Calculated properties

Ca2MgTl4Al2 (P-1), P-1 order with 33% unlike pairs by PET-OMAD-S (machine-learned potential) => energy difference ΔE with respect to the C2/m ordered configuration 24.73 meV atom⁻¹
PbSnTe2 (C2/m) by WC (remark: doubtful: it includes the strain energy of another functional's geometry) => energy difference ΔE with respect to the C2/m ordered configuration 0.384 meV atom⁻¹
CdClI (P-1, triclinic), Cm order with 58% unlike pairs by PBEsol+D3 => energy difference ΔE with respect to the C2/m ordered configuration 24.87 meV atom⁻¹
SrCa2In2As4 (P1, triclinic), Cm order by PET-OMAD-S (machine-learned potential) => energy difference ΔE with respect to the C2/m ordered configuration -5.613 meV atom⁻¹